## GaN(0001), with NH2 on three in four of the top Ga atoms and NH3 on the rest, after adsorbing 5.7 HCl per nm², 1.05 nm² cell
rev-vdW-DF2//r2SCAN+rVV10 results
remark: a rebuilt layer, which a real surface needn't reach; the polar slab has an unscreened field
modification-induced vacuum level shift, measured against the potential deep inside the slab: 1.21 eV

## β-phase Si3N4(0001) with 6.0 OH and 6.0 NH per nm² and 1.3 HCl per nm² adsorbed on it, lateral cell area of 1.50 nm²
HSE06//r2SCAN+rVV10 results
remark: a rebuilt layer, which a real surface needn't reach; the starting surface has a lower form
modification-induced vacuum level shift, measured against the potential deep inside the slab: 0.03 eV

## initially clean, unterminated 4H-SiC(11-20) after adsorbing 18.6 nm⁻² of F, lateral cell area of 1.07 nm²
HSE06//r2SCAN+rVV10 results
remark: a rebuilt layer, which a real surface needn't reach; r2SCAN+rVV10 missed its lab check on level shifts
modification-induced vacuum level shift, measured against the potential deep inside the slab: 1.78 eV

## monolayer F-terminated Si(111) (one F per top Si atom) after uptake of a further 1.7 F atoms per nm², lateral cell area of 1.15 nm²
rev-vdW-DF2//r2SCAN+rVV10 results
remark: a rebuilt layer, which a real surface needn't reach; r2SCAN+rVV10 missed its lab check on level shifts
modification-induced vacuum level shift, measured against the potential deep inside the slab: -0.02 eV